Calculated properties

Calculations on the first intermediate in the aqueous cleavage of the Ti-N bond of TiF3-NH2 (a cluster model of the oxidised surface of a nitride of Ti) by H2O2 (keeping its O-O bond) (3 further explicit waters, etchant at 1 mol/L, a path on which the metal first binds the new group; at this point: with the bond whole and a new group other than water on the metal) with B3LYP-D4/C-PCM yield a Ti(central)–N(leaving) bond length of 2.236 Å.